Q: What does DFT-HSE06 give for a pair made of substitutional Ag on the Zn site and substitutional In on the Zn site in ZnO (charge +1, spin 1/2, about C1 symmetry, nucleus: Zn with 4 O at 1.96 to 1.99 Å, 3.06 Å from the atom with the most spin)?
A: The quadrupole coupling constant of ⁶⁷Zn is 7.18 MHz, the asymmetry of the EFG tensor is 0.89, the spin-up minus spin-down electron count in the atom's Voronoi cell is 0.004 electrons, the local s-channel spin population (PAW-sphere projection) is -0.001 electrons, the net p-electron spin within the atom's projector augmented-wave sphere is -0.001 electrons and the atomic d spin population ρ$_{d}$ (PAW sphere) is 0.005 electrons.